DFT results

DFT-PBEsol run on Al2 Ni5 U1 (I4/mmm) finished: frequency of the lowest Γ-point optical mode (negative values denote imaginary frequencies) = 102.2 1/cm
rigid-ion Morse (force field) run on Ca1 O5 Sn2 (C2/c) finished: frequency of the lowest Γ-point optical mode (negative values denote imaginary frequencies) = -123.4 1/cm
DFT-PBEsol run on SrTiH4 (R-3m), at 4 GPa finished: frequency of the lowest Γ-point optical mode (negative values denote imaginary frequencies) = 127.8 1/cm
PET-MAD-S 1.6 (machine-learned potential) run on Pb6Zn4Se4TeS5 (Pm) finished: frequency of the lowest Γ-point optical mode (negative values denote imaginary frequencies) = 25.47 1/cm
PET-OMat-S (machine-learned potential) run on ReFe6Ge6 (P6/mmm) finished: frequency of the lowest Γ-point optical mode (negative values denote imaginary frequencies) = 52.97 1/cm
SevenNet-l3i5 (machine-learned potential) run on Ca5 O4 Se1 (C2/m) finished: frequency of the lowest Γ-point optical mode (negative values denote imaginary frequencies) = 100.7 1/cm
MACE-MPA-0 (machine-learned potential) run on TaCoAg2Al4 (P4/mmm) finished: frequency of the lowest Γ-point optical mode (negative values denote imaginary frequencies) = 36.41 1/cm
PET-OMat-S (machine-learned potential) run on Pb3 Te5 Zn2 (R-3m) finished: frequency of the lowest Γ-point optical mode (negative values denote imaginary frequencies) = -69.88 1/cm
DFT-PBEsol run on Ag4 Ba1 Sn1 (F-43m) finished: frequency of the lowest Γ-point optical mode (negative values denote imaginary frequencies) = 53.08 1/cm
DFT-r2SCAN run on LaCu2Ga2 (P4/nmm) finished: frequency of the lowest Γ-point optical mode (negative values denote imaginary frequencies) = 43.41 1/cm
PET-OMat-S (machine-learned potential) run on Cd5 Se1 Sn1 Te5 (Pm) finished: frequency of the lowest Γ-point optical mode (negative values denote imaginary frequencies) = -33.94 1/cm
CHGNet 0.3.0+D3(BJ) (machine-learned potential) run on K2O (dipotassium monoxide), 2D sheet, on the lattice of Tl2O finished: frequency of the lowest Γ-point optical mode (negative values denote imaginary frequencies) = 89.76 1/cm
rVV10 run on C6H10Cl4N4Sn (P-1) finished: frequency of the lowest Γ-point optical mode (negative values denote imaginary frequencies) = -62.85 1/cm
DFT-HSE06 run on MoFeGa (I4mm) (remark: doubtful) finished: frequency of the lowest Γ-point optical mode (negative values denote imaginary frequencies) = 187.6 1/cm
DFT-PBEsol run on Ge1 In2 Mg1 N4 (Pmm2) finished: frequency of the lowest Γ-point optical mode (negative values denote imaginary frequencies) = -346.3 1/cm
DFT-r2SCAN run on Ag3 Al4 Ni6 Rh3 (Cm) finished: frequency of the lowest Γ-point optical mode (negative values denote imaginary frequencies) = 76.63 1/cm